First-principles data

[r2SCAN+SOC] AsB2In2P3 in Pm: E_form = -0.04 eV per atom
[optB88-vdW] CMo2Si2Y in P4/mmm (remark: doubtful: it includes the strain energy of another functional's geometry): E_form = -0.43 eV per atom
[DFT-r2SCAN] MgHg2Zn2Te5 in Imm2: E_form = -0.50 eV per atom
[SOGGA] YIn2Cu3O6 in C2/m (remark: doubtful: it includes the strain energy of another functional's geometry): E_form = -1.53 eV per atom